1. ordered AlP$_{0.2}$As$_{0.6}$Sb$_{0.2}$ (010) surface in Imm2, film 8.2 angstroms in thickness: DFT (PBE) electron affinity 4.2 eV